DFT results

Compound	Space group	System	Theory	Remark	Result
NbN	Fm-3m	in compression along [110], other stresses relaxed	DFT (PBEsol)	in r2SCAN the structure is unstable, or nearly so, even before it's strained	compressive Cauchy stress at a compressive strain of 7% 17.1 GPa; compressive Cauchy stress at a compressive strain of 8% 15.1 GPa
bare monoclinic ZrO$_{2}$(001) substrate	-	ordered monolayer of the alcohol C4H10O (R-OH → RO* + H*, R = butyl, H* on a surface anion), 3.73 molecules/nm², 1 per cell	BEEF-vdW on rev-vdW-DF2 geometries	this kind of calculation missed its lab check; such changes were mostly too negative; the surface may rebuild to a lower form	change in work function after coating, taken as the vacuum-level step with band bending neglected -1.23 eV
first intermediate along the pathway for F⁻-induced breaking of the Si-O bond of SiF$_{3}$-OSiH$_{3}$ in water, with SiF$_{3}$-OSiH$_{3}$ as a SiO$_{2}$ cluster model	-	2 further explicit waters, etchant at 1 mol/L, associative path; at this point: adduct	ωB97M-V/SMD//B3LYP-D4	-	Si-O WBO (bond to leaving group) 0.67; charge of the central Si in Knizia's intrinsic atomic orbital scheme 2.05 e; leaving O atom charge (IAO) -1.02 e
O vacancy near the interface of SiO$_{2}$ on polar GaN surfaces	-	6.1 Å into the amorphous SiO2 from interface 1, the Ga face, (0001), of GaN against SiO2, total charge 0, reaction: Si-Si + a free H atom → Si• + H-Si, or a bridge of H	r2SCAN meta-GGA	one path at one site in one model; a doubtful saddle; no saddle lies above both ends; not checked against measurements	barrier height for the reverse reaction 1.97 eV
LaCl$_{3}$(10$\bar{1}$0) facet	-	reaction La* + 3 Cl* + CH3OH(g) → La vacancy + LaCl2(OCH3)(g) + HCl(g) at a top La atom (originally bonded to 8 Cl), 1.96 nm^2 surface supercell	RPBE//r²SCAN+rVV10	r2SCAN+rVV10 missed its lab check on which materials etch	overall reaction energy per removed atom 2.61 eV
hexagonal Al$_{3}$Y	No. 194	randomly placed Y vacancies, c = 6.2/100 per lattice site, or 25% relative to Y sites only, static ions, directional average	r²SCAN + Kubo-Greenwood on PBEsol geometries	a cell changed shape, which a film might not allow	ρ$_{res}$ 75.8 μΩ·cm; ratio of residual resistivity ρ$_{0}$ to defect content 12 μΩ cm per % of sites
α-alumina	-	calcium–silicon defect pair (Ca$_\text{Al}$–Si$_\text{Al}$), charge +2, spin 1, about C1 symmetry, nucleus: Al with 6 O at 1.80 to 2.15 Å, 5.86 Å from the atom with the most spin	HSE06 hybrid DFT	the isotropic part lacks core polarization	²⁷Al isotropic hyperfine coupling constant -12.3 MHz; axial part b of the aluminum-27 hyperfine interaction (A∥ = A$_{iso}$ + 2b) 0.27 MHz
unsupported 6-cation-layer (010) slab cleaved from ferroelectric o-Hf$_{0.5}$Zr$_{0.5}$O$_{2}$ (Pca21)	-	both faces modified, each with 2 × (2 F replacing one O) per 27 Å² cell, Hf and Zr occupying alternate planes, polar along c	HSE06 on r²SCAN+rVV10 geometries	not checked against measurements; the bare film is only metastable; it may have no barrier to the lower form; only metastable	formation energy of the F-substituted slab from the clean slab and HF with loss of H$_{2}$O, per O replaced by 2 F (negative if favourable) -2.402 eV; change in ionization potential relative to the bare film (from the bulk VBM, averaged over both surfaces) 0.06 eV
adsorbate-free Ir(111)	-	C atom (in C5H4; bonded to H and 2 C, and to Ir of the surface; C-C 1.48 to 1.49 Å, C-surface Ir 2.08 Å; one of 2 alike) of the adsorbed product of the step C5H5* → C5H4* + H* (earlier: Cp is adsorbed alone), coverage 0.98 × 10¹⁴ cm⁻²	r²SCAN on r²SCAN+rVV10 geometries	the product may have lower forms	ground-state Bader charge of C -0.10 e; atoms-in-molecules (AIM) charge on C with the core vacancy present and its charge counted -1.11 e; core-hole-induced increase in the adsorbate's Bader electron count (overestimates CT) 0.91; spread of the C 1s initial-state shifts across like atoms (highest minus lowest) 0.06 eV
MgZnSe2	P-4m2	Fe on Mg's site, an ordered alloy	DD-RSH-CAM	-	minimum Fe–Se interatomic distance in charge state +1 2.45 angstrom; distance of the Fe atom from the lattice site, charge +1 0.01 angstrom; minimum Fe–Se interatomic distance in charge state 0 2.53 angstrom; distance of the Fe atom from the lattice site, charge 0 0.01 angstrom
cubic Mo$_{3}$Si (trimolybdenum silicide)	No. 223	Cr$_{3}$Si-type, uniaxial tension along [100], other stress components relaxed	r2SCAN meta-GGA	past the first instability in r2SCAN	transverse strain ε_[010] under an applied tensile strain of 20% -3.6 %; transverse strain ε_[010] under an applied tensile strain of 22.5% -4.0 %; transverse strain ε_[010] under an applied tensile strain of 25% -4.3 %; transverse strain ε_[010] under an applied tensile strain of 27.5% -4.6 %; transverse strain ε_[010] under an applied tensile strain of 30% -4.9 %; transverse strain ε_[010] under an applied tensile strain of 32.5% -5.2 %
β-gallium oxide	-	hafnium–vacancy defect pair (Hf$_\text{Ga}$–V$_\text{O}$), on a 6-coordinated Ga (⟨Ga–O⟩ = 2.00 Å) and a 4-coordinated O (⟨O–Ga⟩ = 2.01 Å), M = 1 μB (q = +2) and 0 μB (q = +1), metastable structure at q = +2, +1	DD-r²SCAN	one charge is never the lowest (negative U); the pair isn't bound at some charges; such barriers missed their lab check, and real ones can be far lower	ΔE$_{b}$ for e⁻ capture (Marcus), initial charge state +2 0.26 eV
amorphous oxide of In and Ga in the atomic ratio 1:2	-	In atom (bonded to 5 O; 2.93 Å from the defect) at an O vacancy (charge +2; the missing O was bonded to 1 In and 2 Ga; nearest metals Ga at 2.1 Å, Ga at 2.2 Å, In at 2.9 Å, In at 3.3 Å and Ga at 3.4 Å)	LAK on r²SCAN geometries	such values missed their lab check, which had only other elements; a learned potential made the glass	QCC C_Q for In-115 -484 MHz
second transition state in the aqueous oxidation of the Si-H bond of Si(OH)3-H by H2O2 with F⁻	-	3 further explicit waters, etchant at 1 mol/L, its parts already together, multistep oxidation; at this point: H-O forms, Si-H breaks, O-O breaks and H transfer	ωB97M-V/SMD//B3LYP-D4	probably too high, as this functional overestimates saddles with a long O-O bond	Si-H WBO (bond to leaving group) 0.51; charge of the central Si in Knizia's intrinsic atomic orbital scheme 1.72 e; leaving H atom charge (IAO) -0.20 e
N-containing O vacancy near the interface of Al$_{2}$O$_{3}$ on an As-terminated In$_{0.5}$Ga$_{0.5}$As(001) surface	-	a-Al$_{2}$O$_{3}$ region, 1.0 Å from interface 1 (top face of As-terminated In$_{0.5}$Ga$_{0.5}$As(001) facing Al$_{2}$O$_{3}$)	HSE06 hybrid DFT	one site in one model	spin-only total magnetic moment of the supercell, charge state +1 0.00 Bohr magnetons; N–Al bond length, the shortest bond of the N atom, in charge state +1 1.886 angstrom; q$_{IAO}$(N), charge state +1 -1.01 e
adsorbate-free Rh(111)	-	intact adsorbed NH, coverage 1.01 × 10¹⁴ cm⁻²	r²SCAN on r²SCAN+rVV10 geometries	-	work function (WF) of the surface with the adsorbed species 4.84 eV
α-cristobalite SiO2(101) with 4.9 single silanols per nm²	-	band of the Si-O stretch of OH bonded to Hf and Si (one mode per cell) at the reacting site after the step Hf-O-H* + AlMe3 → Hf-O-AlMe2* + CH4 (earlier: HfCl4 binds at O-H and loses Cl as HCl, then H2O replaces the grafted group's Cl with OH, releasing HCl (three times)), 1.6 nm² cell	rev-vdW-DF2	the product may have lower forms	average bond length for the stretching mode 1.700 angstrom
wurtzite-type GaN with strontium substituted on 12.5% and hafnium on 12.5% of the cation sites	-	fully relaxed, one Ga$_{36}$Sr$_{6}$Hf$_{6}$N$_{48}$ SQS, uniform switching through the layered hexagonal (P6_3/mmc) structure	DFT (PBEsol)	the same calculation in r2SCAN+rVV10 missed its lab check; real films switch at far lower fields	theoretical intrinsic coercivity from the steepest slope of the polarization-reversal path, forward 27.3 MV/cm; backward-switching intrinsic E$_{c}$, from the steepest gradient of the energy–polarization path 26.6 MV/cm
rutile germanium dioxide	No. 136	silver substitutional on germanium (Ag$_\text{Ge}$), net magnetization 0 μB (q = +1), 1 μB (q = 0), metastable geometry for q = +1	DD-r²SCAN	-	configuration coordinate displacement ΔQ for the +1/0 transition 1.12 amu^½ Å; maximum atomic displacement between charge states +1 and 0 0.11 angstrom
AlF$_{2}$(ads) → AlF(ads) + F(ads) on Al-terminated Ni$_{2}$Al$_{3}$(10$\bar{1}$1)	-	-	optB88-vdW//rev-vdW-DF2	the same calculation in rev-vdW-DF2 missed its lab check	E$_{TS}$ − E$_{IS}$, with the adsorbed reactant as initial state 0.43 eV
cubic Mo (molybdenum)	No. 229	osmium diffusion by exchange with a vacancy, Mo-site substitutional–vacancy pair, vacancy also on the Mo site	PBEsol on r²SCAN geometries	the same calculation in r2SCAN missed its lab check on differences between solutes	E$_{a}$ for diffusion, equilibrium c$_{v}$ 3.84 eV; diffusion activation energy at constant vacancy concentration 0.86 eV
otherwise clean Si$_{0.5}$Ge$_{0.5}$(001)-(2×1) coherently strained to Si (−2.0% strain)	-	reaction GeH2* → GeH* + H* (decomposition of an adsorbed fragment; the group's H moves to a surface Si atom that is two bonds from its site) bridging the two atoms of one dimer (Si and Si), periodic surface cell, 2.36 nm²	HSE06-D3(BJ)//r²SCAN+rVV10	not checked against measurements; one random arrangement of the alloy; the path was followed in a higher electronic state	ΔE$_{rxn}$ -0.24 eV
near-interface V_O–F complex for SiO$_{2}$ on Si$_{0.5}$Ge$_{0.5}$(001) pseudomorphically strained to Si	-	at a depth of 0.3 Å in the Si$_{0.5}$Ge$_{0.5}$ from interface 1	TASK	one site in one model; a metastable level in HSE06; the same calculation in HSE06 missed its lab check	Fermi level position above the Si$_{0.5}$Ge$_{0.5}$ VBM where the stable charge state changes between +1 and 0 0.22 eV; Fermi level position above the Si$_{0.5}$Ge$_{0.5}$ VBM where the stable charge state changes between 0 and -1 0.06 eV
a-InGaZnO$_{4}$ terminated by OH at an areal density of 6.9 nm⁻²	-	band of the antisymmetric W-F stretch of F bonded to W (mixed with the Ga-O stretch of OH bonded to Ga and In; 2 modes per cell) at the reacting site after the step O-H* + O-WF5* → (O)2WF4* + HF (earlier: WF6 binds at O-H and loses F as HF), supercell cross-section 1.2 nm²	DFT (PBEsol)	such values missed their lab check in r2SCAN+rVV10; one small patch, and a learned potential made the glass; the product may have lower forms	harmonic band position averaged over modes with intensities as weights 539 cm^-1